DFT results

DFT-HSE06 gives tetragonal SrPa$_{4}$O$_{10}$ (I4/mmm, tetragonal) a computed energy gap for one spin direction of 4.04 eV. r2SCAN shifted to the HSE06 gap gives monoclinic Ca$_{4}$NdO(BO$_{3}$)$_{3}$ (Cm, monoclinic) a long-wavelength refractive index of 1.72, an optical dielectric constant of 2.95, a refractive index at a wavelength of 589 nm of 1.74, a long-wavelength Δn of 0.028, a birefringence Δn at 589 nm of 0.028 and an Abbe no. of 57. r2SCAN+U predicts that rhombohedral CaBi$_{2}$FeO$_{6}$ (R3, rhombohedral) has a CBM effective mass of 11.00 m_0. DFT-r2SCAN gives monoclinic Y$_{4}$Ni$_{11}$In$_{20}$ (C2/m, monoclinic) a ρλ product along the least favorable axis of 63.2 ×10⁻¹⁶ Ω m². DFT-r2SCAN predicts that Li2PtO3 (C2/m) has a shear elastic modulus of 57.2 GPa, an E of 148 GPa, a Poisson's ratio (μ) of 0.29, a crystallographic density D$_{x}$ of 7.67 g cm⁻³, a modulus of hydrostatic compression of 115 GPa and a universal anisotropy index A^U of 0.45. DFT-HSE06 predicts that monoclinic Rb$_{3}$GeSe$_{3}$ (C2/m, monoclinic) has a computed minimum direct energy gap of 2.80 eV and a computed E$_{gap}$ with SO coupling of 2.70 eV. DFT-r2SCAN gives rhombohedral Y$_{8}$NSe$_{3}$S$_{4}$ (R$\bar{3}$m, rhombohedral) a plasma energy of 3.06 eV, an rms band velocity at the Fermi level of 4.67 ×10⁵ m/s, a resistivity–mean free path product (ρλ) of 26.6 ×10⁻¹⁶ Ω m², a min. plasma freq. of 3.01 eV, a maximum plasma energy ħω_p of 3.17 eV and a ρλ product along the best axis of 25.6 ×10⁻¹⁶ Ω m². DFT-r2SCAN gives orthorhombic Y$_{2}$ReB$_{6}$ (Pbam, orthorhombic) a plasma energy of 2.33 eV, an rms band velocity at the Fermi level of 3.54 ×10⁵ m/s, a resistivity–mean free path product (ρλ) of 34.6 ×10⁻¹⁶ Ω m², a min. plasma freq. of 1.25 eV, a maximum plasma energy ħω_p of 3.39 eV and a ρλ product along the best axis of 16.5 ×10⁻¹⁶ Ω m². DFT-r2SCAN predicts that orthorhombic VGaSn (Pnma, orthorhombic) has an electric field gradient (EFG) V$_{zz}$ at vanadium nuclei of 2.80 ×10²¹ V/m², an EFG asymmetry (V) of 0.32, a magnitude of C$_{Q}$(V) of 3.52 MHz, a highest nuclear quadrupole resonance frequency of vanadium of 0.747 MHz, an electric field gradient (EFG) V$_{zz}$ at gallium nuclei of 12.0 ×10²¹ V/m² and an EFG asymmetry (Ga) of 0.59. DFT-r2SCAN predicts that monoclinic Zr$_{4}$GeSi$_{3}$ (Pm, monoclinic) has a Si 3p orbital occupancy per atom of 2.9 and an occupied Si 3p band centre relative to E$_{F}$ of -3.70 eV. DFT-r2SCAN predicts that ScZr₂AuN (P4/mmm, No. 123) has a color coordinate L* of 77, a CIELAB a* of 1, a b* coordinate in CIELAB colour space of -6 and a C* of 7. DFT-r2SCAN gives orthorhombic TiFeCoNi (Pmmm, orthorhombic) an interband imaginary permittivity ε″ at 0.5 eV of 24, an interband imaginary permittivity ε″ at 0.75 eV of 19, an interband imaginary permittivity ε″ at 1 eV of 20, an interband imaginary permittivity ε″ at 1.25 eV of 24, an interband imaginary permittivity ε″ at 1.5 eV of 33 and an interband imaginary permittivity ε″ at 2 eV of 41.